Calculated properties

* CuCrHfS4 (space group Cm), at 600 K: r2SCAN meta-GGA force from third-order IFCs as % of that from second-order IFCs at classical thermal displacements 27, percent of heat-carrying phonon scattering due to four-phonon processes 18, percentage of lattice thermal conductivity from wave-like tunnelling 10
* Nb12WO33 (space group C2), electrons: HSE06 + SOC thermopower S with 1e+18 carriers/cm³ at 300 K -500 uV/K, thermopower S with 1e+19 carriers/cm³ at 300 K -304 uV/K, thermopower S with 1e+20 carriers/cm³ at 300 K -126 uV/K, thermopower S with 1e+21 carriers/cm³ at 300 K -17 uV/K
* orthorhombic SrZn2O3 (space group Immm), electrons: r2SCAN + SOC thermopower S with 1e+18 carriers/cm³ at 300 K -341 uV/K, thermopower S with 1e+19 carriers/cm³ at 300 K -158 uV/K, thermopower S with 1e+20 carriers/cm³ at 300 K -44 uV/K
* trigonal Ba3OS2 (space group P-3m1): r2SCAN+rVV10 average on-site IFC (Ba) 77 N/m, average on-site IFC (O) 36 N/m, average on-site IFC (S) 72 N/m
* triclinic BaZnSi3O8 (space group P-1): r2SCAN meta-GGA total (electronic + ionic) dielectric constant 6.8; vs measured: BaZnSi3O8 (plagioclase type, P21/c): static permittivity = 6.6 (ceramic, microwave, 15.4 GHz)
* LiNd2OsO6 (space group P21/c), at 600 K: r2SCAN meta-GGA phononic part of the thermal conductivity 2.0 W m⁻¹ K⁻¹, kL (no isotope scattering) 2.0 W m⁻¹ K⁻¹, phonon thermal conductivity κph in grains of size 100 nm 1.7 W m⁻¹ K⁻¹, lattice contribution to the thermal diffusivity 0.63 mm²/s, ρc_v 3.20 MJ/(m³ K), heat-capacity-weighted mean anharmonic linewidth relative to frequency (%) 7.8
* tetragonal LiSi2B (space group P4_2/nmc), electrons: HSE06 + SOC thermopower S with 1e+18 carriers/cm³ at 600 K -720 uV/K, thermopower S with 1e+19 carriers/cm³ at 600 K -522 uV/K, thermopower S with 1e+20 carriers/cm³ at 600 K -327 uV/K, thermopower S with 1e+21 carriers/cm³ at 600 K -144 uV/K
* tetragonal RhGa3 (space group P4_2/mnm), holes: HSE06 + SOC thermopower S with 1e+18 carriers/cm³ at 600 K 4 uV/K, thermopower S with 1e+19 carriers/cm³ at 600 K 5 uV/K, thermopower S with 1e+20 carriers/cm³ at 600 K 7 uV/K, thermopower S with 1e+21 carriers/cm³ at 600 K 15 uV/K
* cubic MnIr3 (space group Pm-3m): r2SCAN meta-GGA one-dimensional r.m.s. amplitude of vibration of manganese atoms at 298 K 0.059 Å, one-dimensional r.m.s. amplitude of vibration of iridium atoms at 298 K 0.054 Å
* monoclinic Zn3In2F8 (space group C2/m), holes: HSE06 + SOC thermopower S with 1e+18 carriers/cm³ at 300 K 593 uV/K, thermopower S with 1e+19 carriers/cm³ at 300 K 395 uV/K, thermopower S with 1e+20 carriers/cm³ at 300 K 201 uV/K, thermopower S with 1e+21 carriers/cm³ at 300 K 54 uV/K
* SrIrIn4 (space group Pmma): r2SCAN + SOC (remark: The undoped crystal's own electrons and holes change the coefficient by 10 μV/K or more up to 10²¹ per cm³ at 300 K, up to 10²¹ at 600 K and up to 10²¹ at 900 K, and the second set's often at heavier doping and lower temperature too. Those values hang on the overlap, and on giving electrons and holes the same relaxation time. HSE06 gives these bands no gap) undoped electrical conductivity over relaxation time along the c axis at 300 K 170 ×10¹⁸ per Ω m s, undoped electrical conductivity over relaxation time along the c axis at 600 K 170 ×10¹⁸ per Ω m s, undoped electrical conductivity over relaxation time along the c axis at 900 K 170 ×10¹⁸ per Ω m s
* triclinic Ba2(C3O3N3)(OCN) (space group P-1): r2SCAN meta-GGA maximum polar LO phonon wavenumber 2267 cm⁻¹